Calculated properties

With HSE06, we obtain for the Hᵢ defect in distrontium zinc disilicate (space group P-42₁m) a (+1/−1) thermodynamic transition level above the valence band edge of 3.93 eV and a (+1/−1) thermodynamic transition level below the conduction band edge of 1.88 eV.
Calculations on the Pd_Ca defect in Pd₃CaBa₂O₆ (space group Fmmm) with HSE06 yield a (+1/0) thermodynamic transition level above the valence band edge of 0.08 eV, a donor ionization energy (+1/0) of 2.98 eV, an acceptor ionization energy (0/−1) of 1.37 eV, a (0/−1) thermodynamic transition level below the conduction band edge of 1.69 eV, a (−1/−2) thermodynamic transition level above the valence band edge of 2.43 eV and a (−1/−2) thermodynamic transition level below the conduction band edge of 0.63 eV.
Calculations on Cl on C's site next to Mg on Si's site in 4H-SiC (space group P63mc) with r2SCAN (remark: at or just beyond a band edge in HSE06) yield a (+2/+1) thermodynamic transition level above the valence band edge of -0.19 eV.
With DD-RSH-CAM, we obtain for the N_Se defect in SnCdCu₂Se₂S₂ (space group C2) an acceptor ionization energy (0/−1) of 1.02 eV and a (0/−1) thermodynamic transition level below the conduction band edge of 0.18 eV.
With r2SCAN with HSE06 band edges, we obtain for the La_Ba defect in MoZnBa₂O₆ (space group Fm-3m) (remark: further charges may be stable) a (+1/0) thermodynamic transition level above the valence band edge of 3.05 eV and a donor ionization energy (+1/0) of 0.58 eV.
Calculations on Sc on Hf's site next to Sr on Hf's site in HfZrO4 (space group Pc) (an ordered alloy) with HSE06 (remark: the host may rearrange around Sc_Hf–Sr_Hf(+2); the host may rearrange around Sc_Hf–Sr_Hf(+1)) yield a (+2/+1) thermodynamic transition level above the valence band edge of 0.40 eV and a (+2/+1) thermodynamic transition level below the conduction band edge of 5.18 eV.
With HSE06, we obtain for Hf on In's site next to Mo on In's site in bixbyite In2O3 (space group Ia-3) (remark: Hf_In–Mo_In(+4) may not be converged) a (+4/+3) thermodynamic transition level above the valence band edge of 1.32 eV and a (+4/+3) thermodynamic transition level below the conduction band edge of 1.28 eV.
Calculations on the F_Se defect in ZnCd₂MgSe₄ (space group I-4) with HSE06 yield a (+1/−1) thermodynamic transition level above the valence band edge of 1.96 eV and a (+1/−1) thermodynamic transition level below the conduction band edge of 0.26 eV.
Calculations on interstitial Si in Mg2SiO4 (space group Fd-3m) with DD-RSH-CAM (remark: further charges may be stable) yield a (+4/+2) thermodynamic transition level above the valence band edge of 4.55 eV, a (+4/+2) thermodynamic transition level below the conduction band edge of 4.63 eV, a (+2/+1) thermodynamic transition level above the valence band edge of 5.81 eV, a (+2/+1) thermodynamic transition level below the conduction band edge of 3.37 eV, a (+1/0) thermodynamic transition level above the valence band edge of 6.45 eV and a donor ionization energy (+1/0) of 2.74 eV.
With HSE06, we obtain for the Hᵢ defect in P₂N₆H₁₀S (space group P2₁/c) a (+1/−1) thermodynamic transition level above the valence band edge of 3.23 eV and a (+1/−1) thermodynamic transition level below the conduction band edge of 2.42 eV.
With HSE06, we obtain for the Hᵢ defect in In₂Cu₂Se₃S (space group C2) a (+1/0) thermodynamic transition level above the valence band edge of 0.88 eV and a donor ionization energy (+1/0) of 0.00 eV.
Calculations on the Sn_La defect in SnCuLa₃Se₇ (space group P6₃) with r2SCAN+rVV10 with HSE06 band edges yield a (+1/0) thermodynamic transition level above the valence band edge of 0.30 eV, a donor ionization energy (+1/0) of 1.88 eV, an acceptor ionization energy (0/−1) of 0.45 eV and a (0/−1) thermodynamic transition level below the conduction band edge of 1.73 eV.
Calculations on the K_Ba defect in barium magnesium tantalum oxide (space group P-3m1) (2d position, fractional coordinates 1/3, 2/3, 0.34) with HSE06 (remark: further charges may be stable) yield a (+1/−1) thermodynamic transition level above the valence band edge of 0.40 eV and a (+1/−1) thermodynamic transition level below the conduction band edge of 4.45 eV.
Calculations on Mg vacancy in MgHg2S3 (space group Imm2) with HSE06 yield a (+4/+2) thermodynamic transition level above the valence band edge of 0.62 eV, a (+4/+2) thermodynamic transition level below the conduction band edge of 0.92 eV, a (+2/0) thermodynamic transition level above the valence band edge of 0.93 eV, a (+2/0) thermodynamic transition level below the conduction band edge of 0.61 eV, a (0/−2) thermodynamic transition level above the valence band edge of 0.97 eV and a (0/−2) thermodynamic transition level below the conduction band edge of 0.57 eV.
Calculations on the v_Al defect in barium aluminum borate difluoride (space group P-62c) with r2SCAN with HSE06 band edges yield a (−1/−2) thermodynamic transition level above the valence band edge of 2.63 eV, a (−1/−2) thermodynamic transition level below the conduction band edge of 5.67 eV, a (−2/−3) thermodynamic transition level above the valence band edge of 3.41 eV and a (−2/−3) thermodynamic transition level below the conduction band edge of 4.89 eV.
Calculations on Li on Hg's site in Mg2HgZnSe4 (space group I-42m) with r2SCAN+rVV10 with HSE06 band edges (remark: further charges may be stable) yield an acceptor ionization energy (0/−1) of 0.40 eV and a (0/−1) thermodynamic transition level below the conduction band edge of 1.73 eV.